DFT results

fcc Cu Σ7 (321)[1̄11] symmetrical tilt boundary containing O, 1 solute atom per 0.96 nm² by DFT-r2SCAN (remark: this method missed its lab check) => impurity segregation energy at the preferred site with respect to an interstitial position in bulk Cu (negative = exothermic) -0.91 eV